Relaxed structures from a DFT study of interstitial Pd at the perfect 60° dislocation in Si (Fd-3m)

They can include metastable forms and reference structures, such as a clean host or a free molecule. Learned potentials proposed many of the starting structures, and made any amorphous part.

The defect in the dipole's cell (PdSi576), relaxed in r2SCAN:
577
Lattice="18.2425 -18.9558 -1.0481 21.6862 18.9558 0.6063 0 0 15.3992" pbc="T T T"
Si 23.882 -0.345 -0.228
Si 26.009 0.606 -0.248
Si 17.616 -2.756 -0.056
Si 19.82 -16.189 0.005
Si 22.105 -15.39 0.02
Si 15.469 -3.598 0.008
Si 22.064 -3.529 0
Si 24.257 -2.698 0.043
Si 15.461 -15.43 0.054
Si 15.623 -13.081 0.125
Si 22.27 -13.021 0.071
Si 24.544 -12.256 0.113
Si 17.832 -12.244 0.083
Si 17.885 -9.884 0.103
Si 24.595 -9.859 0.114
Si 20.098 -9.071 0.083
Si 13.495 -6.844 0.142
Si 20.053 -6.706 0.053
Si 15.635 -5.952 0.087
Si 22.265 -5.894 0.06
Si 11.299 -3.184 0.139
Si 13.527 -9.164 0.169
Si 26.852 -9.063 0.177
Si 26.863 -6.636 0.15
Si 11.329 -9.905 0.33
Si 29.139 -5.83 0.26
Si 29.228 -3.424 0.283
Si 10.893 -0.935 0.329
Si 31.619 -2.679 0.418
Si 9.129 -6.149 0.474
Si 32.311 -0.363 0.496
Si 38.809 -0.416 0.51
Si 34.558 0.386 0.54
Si 6.916 -6.792 0.592
Si 9.146 -3.861 0.583
Si 34.923 2.73 0.711
Si 4.998 -2.741 0.751
Si 30.773 3.794 0.88
Si 33.006 6.74 0.866
Si 5.44 -0.404 0.966
Si 7.713 0.315 1.036
Si 1.155 0.423 0.969
Si 30.792 6.088 0.981
Si 8.395 2.628 1.134
Si 28.596 9.856 1.123
Si 29.113 0.677 1.227
Si 28.662 2.969 1.194
Si 10.834 3.297 1.343
Si 10.835 5.752 1.3
Si 26.431 6.807 1.305
Si 13.09 9.062 1.327
Si 26.397 9.128 1.288
Si 24.306 13.077 1.342
Si 17.665 5.918 1.431
Si 24.263 5.995 1.4
Si 13.089 6.638 1.364
Si 19.874 6.721 1.425
Si 19.832 9.082 1.398
Si 15.347 9.861 1.38
Si 22.041 9.892 1.369
Si 22.099 12.249 1.391
Si 15.406 12.253 1.385
Si 17.677 13.024 1.416
Si 24.466 15.428 1.414
Si 15.609 2.729 1.494
Si 22.266 2.768 1.54
Si 17.815 3.553 1.51
Si 24.382 3.662 1.514
Si 17.858 15.391 1.469
Si 20.137 16.197 1.474
Si 13.969 -0.456 1.675
Si 20.55 -0.393 1.713
Si 27.135 -0.321 1.748
Si 16.106 0.393 1.662
Si 22.734 0.432 1.699
Si 18.748 -15.391 1.94
Si 18.734 -3.558 1.893
Si 14.37 -2.808 1.928
Si 20.91 -2.742 1.895
Si 16.51 -16.23 1.961
Si 18.92 -13.032 1.998
Si 21.16 -12.23 1.996
Si 21.213 -9.862 2.008
Si 16.789 -9.096 2.035
Si 23.451 -9.072 2.028
Si 16.736 -6.741 2.012
Si 23.414 -6.694 1.995
Si 18.92 -5.919 1.971
Si 25.649 -5.886 2.041
Si 12.361 -3.913 2.044
Si 25.535 -3.507 1.959
Si 27.78 -2.637 2.017
Si 14.566 -12.267 2.062
Si 14.605 -9.929 2.09
Si 27.975 -9.914 2.124
Si 12.432 -6.197 2.119
Si 30.261 -6.663 2.193
Si 10.23 -9.177 2.293
Si 32.546 -5.902 2.271
Si 32.709 -3.522 2.331
Si 31.227 0.654 2.324
Si 10.228 -6.874 2.359
Si 35.035 -2.769 2.369
Si 5.87 -5.964 2.54
Si 8.13 -2.951 2.542
Si 35.545 -0.438 2.459
Si 37.798 0.384 2.463
Si 5.945 -3.637 2.64
Si 33.944 3.6 2.666
Si 10.846 -0.902 2.773
Si 31.74 2.912 2.756
Si 34.046 5.931 2.766
Si 2.197 -0.385 2.895
Si 4.484 0.414 2.934
Si 8.57 -0.668 2.956
Si 4.949 2.753 2.994
Si 29.708 6.808 2.951
Si 29.692 9.114 3.019
Si 7.295 3.474 3.061
Si 7.414 5.867 3.096
Si 27.665 3.628 3.24
Si 27.559 5.977 3.177
Si 9.703 6.606 3.203
Si 25.308 9.937 3.205
Si 25.35 12.264 3.247
Si 12.137 2.628 3.323
Si 14.276 5.88 3.31
Si 16.51 6.695 3.343
Si 23.165 6.767 3.319
Si 16.481 9.073 3.313
Si 23.125 9.112 3.293
Si 11.975 9.878 3.252
Si 18.717 9.867 3.323
Si 18.781 12.234 3.338
Si 21.018 13.042 3.326
Si 25.54 2.798 3.387
Si 14.382 3.498 3.383
Si 21.141 3.571 3.442
Si 20.991 5.93 3.355
Si 21.204 15.401 3.388
Si 23.444 16.235 3.365
Si 12.682 0.309 3.502
Si 18.966 2.756 3.461
Si 17.22 -0.417 3.626
Si 19.384 0.412 3.612
Si 23.893 -0.39 3.672
Si 26.05 0.479 3.664
Si 22.103 -3.547 3.825
Si 17.62 -2.76 3.807
Si 24.32 -2.734 3.85
Si 19.815 -16.186 3.858
Si 15.463 -15.429 3.899
Si 22.099 -15.385 3.87
Si 22.265 -13.019 3.921
Si 17.833 -12.247 3.934
Si 20.096 -9.078 3.932
Si 20.046 -6.713 3.902
Si 15.638 -5.954 3.943
Si 22.259 -5.914 3.907
Si 15.477 -3.599 3.858
Si 11.22 -3.004 3.853
Si 15.624 -13.076 3.969
Si 24.539 -12.256 3.962
Si 17.884 -9.886 3.954
Si 24.588 -9.863 3.964
Si 13.539 -9.186 4.049
Si 26.847 -9.068 4.028
Si 13.511 -6.875 4.046
Si 26.842 -6.644 3.988
Si 29.083 -3.312 4.009
Si 29.098 -5.765 4.057
Si 11.333 -9.911 4.188
Si 31.53 -2.658 4.208
Si 32.118 -0.334 4.249
Si 9.137 -6.103 4.311
Si 34.442 0.401 4.343
Si 6.924 -6.762 4.434
Si 9.136 -3.803 4.407
Si 38.828 -0.424 4.375
Si 5.028 -2.743 4.615
Si 34.923 2.732 4.558
Si 33.008 6.737 4.726
Si 1.148 0.427 4.82
Si 30.793 3.778 4.755
Si 30.795 6.076 4.843
Si 5.544 -0.417 4.855
Si 7.885 0.294 4.973
Si 8.428 2.633 4.995
Si 28.598 9.883 4.966
Si 26.431 6.824 5.069
Si 26.398 9.144 5.09
Si 28.701 2.964 5.248
Si 10.848 3.304 5.203
Si 10.841 5.754 5.157
Si 24.286 5.952 5.215
Si 13.094 6.63 5.223
Si 13.095 9.048 5.191
Si 19.83 9.083 5.246
Si 15.35 9.851 5.237
Si 22.036 9.905 5.219
Si 15.412 12.239 5.245
Si 22.101 12.259 5.242
Si 24.312 13.08 5.192
Si 15.589 2.729 5.342
Si 24.434 3.597 5.298
Si 17.658 5.914 5.28
Si 19.867 6.719 5.271
Si 17.681 13.014 5.272
Si 17.87 15.378 5.33
Si 24.486 15.432 5.27
Si 20.143 16.191 5.33
Si 22.286 2.761 5.363
Si 17.798 3.547 5.359
Si 13.836 -0.5 5.496
Si 16.001 0.382 5.493
Si 22.691 0.417 5.537
Si 20.532 -0.408 5.554
Si 27.242 -0.318 5.65
Si 18.757 -3.566 5.739
Si 20.94 -2.753 5.729
Si 16.501 -16.227 5.813
Si 18.744 -15.394 5.795
Si 23.416 -6.693 5.848
Si 18.927 -5.924 5.824
Si 12.286 -3.743 5.809
Si 25.541 -3.496 5.813
Si 14.368 -2.809 5.767
Si 18.918 -13.034 5.853
Si 14.585 -12.276 5.919
Si 21.159 -12.231 5.85
Si 21.212 -9.863 5.861
Si 16.795 -9.093 5.888
Si 23.452 -9.073 5.881
Si 16.743 -6.738 5.865
Si 12.386 -6.067 5.936
Si 25.652 -5.879 5.891
Si 27.793 -2.633 5.887
Si 14.624 -9.951 5.952
Si 27.973 -9.906 5.974
Si 30.235 -6.607 6.011
Si 10.236 -9.15 6.136
Si 32.53 -5.878 6.104
Si 32.658 -3.491 6.139
Si 10.221 -6.847 6.2
Si 35.007 -2.758 6.196
Si 31.375 0.646 6.231
Si 35.488 -0.423 6.263
Si 37.768 0.389 6.293
Si 5.888 -5.96 6.397
Si 8.191 -2.951 6.417
Si 29.092 0.887 6.372
Si 5.989 -3.628 6.507
Si 33.99 3.62 6.527
Si 31.802 2.933 6.623
Si 34.064 5.946 6.623
Si 2.185 -0.386 6.729
Si 4.45 0.424 6.745
Si 4.949 2.758 6.835
Si 29.699 6.845 6.792
Si 8.773 -0.725 6.914
Si 7.295 3.49 6.902
Si 7.413 5.878 6.943
Si 29.696 9.145 6.861
Si 27.556 3.89 7.05
Si 27.491 6.174 7.012
Si 25.319 9.926 7.037
Si 9.703 6.615 7.053
Si 23.175 6.755 7.133
Si 23.133 9.105 7.124
Si 11.964 9.912 7.086
Si 25.364 12.259 7.089
Si 12.14 2.597 7.185
Si 25.538 2.808 7.222
Si 14.379 3.485 7.242
Si 14.275 5.869 7.168
Si 20.995 5.929 7.192
Si 16.509 6.686 7.197
Si 16.483 9.063 7.166
Si 18.718 9.86 7.175
Si 18.785 12.225 7.19
Si 21.019 13.038 7.18
Si 21.21 15.395 7.237
Si 23.441 16.232 7.209
Si 18.968 2.755 7.295
Si 21.146 3.57 7.265
Si 17.204 -0.414 7.443
Si 12.748 0.283 7.427
Si 19.375 0.41 7.444
Si 23.811 -0.392 7.499
Si 25.947 0.457 7.46
Si 17.615 -2.756 7.639
Si 19.822 -16.19 7.708
Si 22.107 -15.391 7.722
Si 15.469 -3.596 7.708
Si 22.108 -3.545 7.68
Si 24.322 -2.724 7.704
Si 15.467 -15.431 7.766
Si 15.624 -13.081 7.833
Si 22.27 -13.021 7.773
Si 24.544 -12.255 7.817
Si 17.832 -12.245 7.789
Si 17.884 -9.886 7.808
Si 24.593 -9.859 7.817
Si 20.096 -9.076 7.786
Si 13.498 -6.836 7.843
Si 20.048 -6.713 7.757
Si 26.848 -6.629 7.84
Si 15.638 -5.949 7.789
Si 22.261 -5.911 7.76
Si 11.298 -3.183 7.841
Si 13.534 -9.154 7.871
Si 26.85 -9.057 7.88
Si 29.104 -5.743 7.913
Si 29.102 -3.289 7.883
Si 11.335 -9.885 8.034
Si 10.893 -0.934 8.03
Si 31.56 -2.641 8.061
Si 32.234 -0.334 8.149
Si 9.129 -6.145 8.176
Si 38.817 -0.418 8.212
Si 34.508 0.394 8.219
Si 6.916 -6.788 8.295
Si 9.144 -3.859 8.285
Si 34.93 2.731 8.426
Si 5.002 -2.743 8.451
Si 30.781 3.843 8.578
Si 33.013 6.765 8.57
Si 5.443 -0.406 8.667
Si 7.716 0.315 8.737
Si 1.161 0.421 8.672
Si 30.797 6.127 8.682
Si 29.04 0.938 8.825
Si 8.396 2.629 8.835
Si 28.594 9.861 8.827
Si 28.61 3.188 8.962
Si 10.834 3.299 9.046
Si 10.835 5.755 9.004
Si 26.39 6.877 8.953
Si 13.086 9.071 9.03
Si 26.377 9.179 8.963
Si 24.312 13.068 9.036
Si 24.39 3.628 9.105
Si 17.669 5.916 9.13
Si 24.26 5.975 9.056
Si 13.088 6.643 9.068
Si 19.878 6.717 9.118
Si 19.837 9.079 9.095
Si 15.347 9.86 9.079
Si 22.046 9.889 9.063
Si 15.407 12.25 9.078
Si 22.104 12.246 9.089
Si 17.68 13.02 9.113
Si 24.472 15.421 9.112
Si 15.61 2.727 9.195
Si 22.258 2.77 9.202
Si 17.815 3.551 9.207
Si 17.872 15.386 9.154
Si 20.147 16.196 9.168
Si 13.968 -0.455 9.376
Si 20.519 -0.396 9.414
Si 27.18 -0.276 9.396
Si 16.105 0.391 9.363
Si 22.687 0.436 9.397
Si 18.754 -15.389 9.644
Si 18.743 -3.561 9.58
Si 14.37 -2.807 9.628
Si 20.921 -2.742 9.567
Si 16.518 -16.23 9.666
Si 18.925 -13.028 9.701
Si 21.165 -12.223 9.699
Si 21.221 -9.854 9.711
Si 16.786 -9.097 9.738
Si 23.46 -9.057 9.732
Si 16.735 -6.743 9.715
Si 23.428 -6.675 9.699
Si 18.92 -5.921 9.674
Si 25.665 -5.852 9.741
Si 12.362 -3.912 9.745
Si 25.562 -3.465 9.674
Si 14.557 -12.268 9.765
Si 14.601 -9.932 9.794
Si 27.976 -9.897 9.825
Si 12.433 -6.194 9.821
Si 27.816 -2.57 9.767
Si 30.245 -6.592 9.865
Si 32.546 -5.88 9.949
Si 10.23 -9.167 9.997
Si 32.719 -3.501 9.961
Si 35.042 -2.762 10.034
Si 31.159 0.688 9.962
Si 10.229 -6.867 10.063
Si 35.524 -0.428 10.132
Si 5.869 -5.965 10.244
Si 8.129 -2.951 10.245
Si 37.787 0.388 10.152
Si 5.944 -3.637 10.344
Si 31.714 2.909 10.447
Si 33.923 3.602 10.368
Si 10.847 -0.901 10.475
Si 34.033 5.93 10.468
Si 2.202 -0.391 10.596
Si 4.488 0.414 10.635
Si 8.571 -0.668 10.657
Si 4.953 2.754 10.695
Si 29.699 6.819 10.658
Si 29.696 9.124 10.727
Si 7.297 3.479 10.763
Si 7.418 5.873 10.799
Si 27.521 3.884 10.894
Si 27.487 6.171 10.861
Si 9.706 6.618 10.906
Si 11.967 9.923 10.938
Si 25.306 9.938 10.911
Si 12.141 2.629 11.024
Si 25.474 2.876 11.034
Si 14.28 5.881 11.009
Si 20.992 5.93 11.05
Si 16.515 6.695 11.043
Si 23.172 6.749 10.997
Si 16.484 9.074 11.012
Si 23.129 9.099 10.983
Si 18.722 9.864 11.021
Si 18.784 12.231 11.035
Si 25.348 12.264 10.952
Si 21.022 13.037 11.025
Si 14.386 3.498 11.084
Si 21.149 3.573 11.126
Si 21.206 15.397 11.086
Si 23.448 16.226 11.066
Si 12.684 0.309 11.204
Si 18.972 2.755 11.154
Si 17.212 -0.422 11.329
Si 19.373 0.41 11.318
Si 26.063 0.582 11.257
Si 23.897 -0.329 11.356
Si 22.084 -3.518 11.516
Si 17.622 -2.767 11.498
Si 24.297 -2.686 11.532
Si 19.822 -16.185 11.557
Si 15.458 -15.427 11.597
Si 22.104 -15.379 11.571
Si 22.273 -13.01 11.622
Si 17.834 -12.243 11.634
Si 20.102 -9.067 11.634
Si 20.06 -6.7 11.605
Si 15.626 -5.969 11.643
Si 22.275 -5.886 11.609
Si 15.477 -3.609 11.553
Si 11.221 -3.002 11.554
Si 15.622 -13.075 11.668
Si 24.546 -12.241 11.665
Si 17.888 -9.882 11.655
Si 24.601 -9.842 11.666
Si 13.511 -9.217 11.75
Si 26.858 -9.037 11.731
Si 13.497 -6.898 11.747
Si 26.871 -6.597 11.685
Si 29.247 -3.243 11.72
Si 29.126 -5.712 11.773
Si 11.299 -9.96 11.887
Si 31.629 -2.649 11.865
Si 32.099 -0.305 11.908
Si 9.137 -6.1 12.015
Si 34.428 0.409 12.02
Si 6.924 -6.76 12.138
Si 9.137 -3.801 12.11
Si 38.82 -0.423 12.064
Si 5.024 -2.744 12.317
Si 34.915 2.732 12.252
Si 32.941 6.671 12.424
Si 1.145 0.427 12.514
Si 30.635 3.613 12.45
Si 30.718 5.955 12.539
Si 5.543 -0.417 12.556
Si 7.885 0.294 12.674
Si 8.43 2.634 12.695
Si 28.596 9.886 12.674
Si 28.408 2.985 12.81
Si 26.41 6.863 12.822
Si 26.388 9.173 12.82
Pd 26.409 -1.4 12.899
Si 10.851 3.306 12.902
Si 10.844 5.758 12.855
Si 24.272 5.97 12.92
Si 13.095 6.642 12.914
Si 13.092 9.066 12.875
Si 19.833 9.08 12.948
Si 15.349 9.863 12.93
Si 22.043 9.891 12.918
Si 22.102 12.25 12.942
Si 15.407 12.254 12.933
Si 24.313 13.07 12.902
Si 15.599 2.728 13.041
Si 24.413 3.623 13.005
Si 17.664 5.914 12.981
Si 19.875 6.716 12.975
Si 17.679 13.019 12.964
Si 17.86 15.384 13.014
Si 24.483 15.424 12.977
Si 20.136 16.192 13.021
Si 22.272 2.781 13.066
Si 17.811 3.547 13.06
Si 13.837 -0.502 13.198
Si 16.002 0.38 13.197
Si 22.701 0.446 13.237
Si 20.542 -0.396 13.255
Si 27.48 0.83 13.264
Si 18.75 -3.563 13.438
Si 20.928 -2.741 13.43
Si 16.504 -16.224 13.507
Si 18.748 -15.388 13.491
Si 18.926 -13.025 13.549
Si 21.169 -12.214 13.548
Si 18.925 -5.922 13.522
Si 12.29 -3.747 13.507
Si 14.372 -2.812 13.465
Si 14.562 -12.296 13.613
Si 14.612 -9.967 13.649
Si 21.23 -9.839 13.56
Si 16.786 -9.1 13.585
Si 23.474 -9.033 13.582
Si 16.741 -6.743 13.563
Si 23.457 -6.633 13.551
Si 12.383 -6.074 13.635
Si 25.72 -5.802 13.595
Si 25.432 -3.413 13.552
Si 27.979 -9.901 13.67
Si 30.251 -6.613 13.715
Si 10.23 -9.162 13.835
Si 32.541 -5.871 13.804
Si 32.683 -3.483 13.844
Si 28.428 -2.347 13.751
Si 10.219 -6.856 13.898
Si 35.019 -2.754 13.896
Si 35.483 -0.417 13.949
Si 37.766 0.392 13.983
Si 31.404 0.561 13.967
Si 5.885 -5.957 14.1
Si 8.19 -2.95 14.118
Si 5.988 -3.626 14.208
Si 33.927 3.576 14.21
Si 31.721 2.865 14.32
Si 34.036 5.908 14.314
Si 2.179 -0.385 14.425
Si 29.257 -0.178 14.364
Si 4.446 0.426 14.443
Si 4.951 2.759 14.534
Si 29.699 6.819 14.491
Si 8.772 -0.725 14.614
Si 7.297 3.491 14.601
Si 7.416 5.88 14.641
Si 29.696 9.125 14.559
Si 27.504 6.141 14.736
Si 27.526 3.849 14.786
Si 9.706 6.619 14.75
Si 23.134 9.102 14.835
Si 11.972 9.912 14.781
Si 25.321 9.919 14.776
Si 25.364 12.255 14.809
Si 12.143 2.597 14.882
Si 14.382 3.487 14.937
Si 14.276 5.873 14.861
Si 20.997 5.931 14.906
Si 16.51 6.691 14.894
Si 23.178 6.753 14.856
Si 16.48 9.069 14.862
Si 18.717 9.863 14.873
Si 18.779 12.23 14.887
Si 21.016 13.036 14.877
Si 21.197 15.395 14.936
Si 23.431 16.233 14.909
Si 18.978 2.757 15.005
Si 25.45 2.905 15.002
Si 21.158 3.573 14.988
Si 17.212 -0.413 15.145
Si 12.748 0.282 15.126
Si 19.386 0.412 15.15
